Simulation summary

* amorphous In-Ga-Zn oxide (In:Ga:Zn = 3:1:2), In atom (with a share of the trapped electrons; neighbours O at 2.18, 2.25, 2.26, 2.36 and 2.43 Å; nearest metal Zn at 2.84 Å; 1.83 Å from the defect) at an O vacancy (charge 0; the missing O was bonded to 1 In and 2 Zn; nearest metals Zn at 1.7 Å, Zn at 1.8 Å, In at 1.8 Å, In at 3.2 Å and Ga at 3.5 Å): LAK ΔSCF on r2SCAN geometries (remark: not checked against measurements; a learned potential made the glass) In 3d binding energy relative to the average for indium in the defect-free film 0.03 eV
* indium zinc oxide (amorphous, 1 In per 3 Zn), In atom (neighbours O at 2.11, 2.12, 2.13, 2.17 and 2.23 Å; nearest metal In at 3.15 Å; 3.25 Å from the defect) at interstitial H (charge +1; as a hydroxyl; nearest metals Zn at 2.3 Å, Zn at 2.4 Å, In at 2.7 Å, Zn at 2.9 Å and Zn at 3.2 Å): r2SCAN ΔSCF (remark: not checked against measurements; a learned potential made the glass; includes a lasting rearrangement of the glass; without the cell's charged background, about 0.2 eV higher per unit of positive charge) In 3d binding energy relative to the average for indium in the defect-free film 0.03 eV
* amorphous In-Zn oxide (In:Zn = 5:1), In atom (neighbours O at 2.10, 2.15, 2.20 and 2.20 Å; H at 1.82 Å; nearest metal Zn at 3.28 Å; 1.82 Å from the defect) at an O vacancy holding two H (charge 0; as two H on metals; the missing O was bonded to 3 In; nearest metals In at 1.8 Å, In at 2.3 Å, In at 2.4 Å, In at 3.1 Å and In at 3.3 Å): HSE06 ΔSCF on r2SCAN geometries (remark: not checked against measurements; a learned potential made the glass) In 3d binding energy relative to the average for indium in the defect-free film 0.40 eV
* amorphous 4:1:1 indium-gallium-zinc oxide, In atom (neighbours O at 2.13, 2.15, 2.16, 2.16 and 2.22 Å; H at 2.01 Å; nearest metal In at 3.19 Å; 2.01 Å from the defect) at an O vacancy holding one H (charge -1; as H on metal; the missing O was bonded to 3 In; nearest metals In at 2.0 Å, In at 2.1 Å, In at 2.3 Å, In at 3.1 Å and In at 3.3 Å): LAK ΔSCF on r2SCAN geometries (remark: not checked against measurements; a learned potential made the glass; metals trap two of the electrons, and in HSE06 such forms are almost never as stable as charge +1; includes a lasting rearrangement of the glass; without the cell's charged background, about 0.2 eV higher per unit of positive charge) In 3d binding energy relative to the average for indium in the defect-free film -0.04 eV
* In2O3 (amorphous), In atom (neighbours O at 2.10, 2.19, 2.20 and 2.39 Å; H at 1.75 Å; nearest metal In at 3.41 Å; 1.75 Å from the defect) at an O vacancy with one H 2.8 Å away (charge -1; as H on metal; the missing O was bonded to 4 In; the metals nearest to the vacant site are In at 1.8 Å, In at 2.1 Å, In at 2.1 Å, In at 2.6 Å and In at 3.7 Å): LAK ΔSCF on r2SCAN geometries (remark: not checked against measurements; a learned potential made the glass; it may ionize in a larger cell; metals trap two of the electrons, and in HSE06 such forms are almost never as stable as charge +1; without the cell's charged background, about 0.2 eV higher per unit of positive charge) In 3d binding energy relative to the average for indium in the defect-free film -0.07 eV
* amorphous 2:3:1 indium-gallium-zinc oxide, In atom (neighbours O at 2.08, 2.12, 2.15 and 2.30 Å; H at 1.82 Å; nearest metal Ga at 3.18 Å; 1.82 Å from the defect) at an O vacancy holding two H (charge 0; as two H on metals; the missing O was bonded to 2 In and 2 Ga; nearest metals Ga at 2.2 Å, In at 2.3 Å, In at 2.4 Å, Ga at 2.5 Å and In at 3.4 Å): HSE06 ΔSCF on r2SCAN geometries (remark: not checked against measurements; a learned potential made the glass) In 3d binding energy relative to the average for indium in the defect-free film -0.15 eV
* indium zinc oxide (amorphous, 2 In per 1 Zn), In atom (with a share of the trapped electrons; neighbours O at 2.14, 2.23 and 2.45 Å; H at 1.97 Å; nearest metal In at 3.24 Å; 1.52 Å from the defect) at an O vacancy with one H 3.1 Å away (charge -1; as H on metal; the missing O was bonded to 3 In; the metals nearest to the vacant site are In at 1.5 Å, In at 2.1 Å, In at 2.4 Å, Zn at 2.4 Å and In at 3.6 Å): r2SCAN ΔSCF (remark: not checked against measurements; a learned potential made the glass; it may ionize in a larger cell; metals trap two of the electrons, and in HSE06 such forms are almost never as stable as charge +1; includes a lasting rearrangement of the glass; without the cell's charged background, about 0.2 eV higher per unit of positive charge) In 3d binding energy relative to the average for indium in the defect-free film -0.28 eV
* indium gallium oxide (amorphous, 2 In per 1 Ga), In atom (neighbours O at 2.03, 2.04, 2.08, 2.25 and 2.27 Å; nearest metal In at 3.14 Å; 2.27 Å from the defect) at an O vacancy (charge +2; the missing O was bonded to 4 In; nearest metals In at 2.3 Å, In at 2.3 Å, In at 2.5 Å, In at 2.7 Å and Ga at 3.8 Å): r2SCAN ΔSCF (remark: not checked against measurements; a learned potential made the glass; without the cell's charged background, about 0.2 eV higher per unit of positive charge) In 3d binding energy relative to the average for indium in the defect-free film 0.23 eV